Calculated properties

Formula & Space group & Theory & ⟨d$_{NN}$⟩ (Ga site, 6-fold coordination) [Å] \\
\hline
monoclinic Y$_{3}$Sc$_{2}$GaN$_{6}$ & C2/m & hybrid DFT (HSE06) & 2.278 \\
monoclinic ordered Ga$_{0.4}$Sc$_{0.6}$N & C2/m & hybrid DFT (HSE06) & 2.169 \\
monoclinic GaBiS$_{2}$ & P2/c & DFT-PBEsol & 2.439 \\
monoclinic Ga$_{3}$SeS & P2/m & DFT (r2SCAN) & 2.753 \\
monoclinic ordered Sc$_{0.5}$Ga$_{0.5}$N & C2/m & DFT (r2SCAN) & 2.169 \\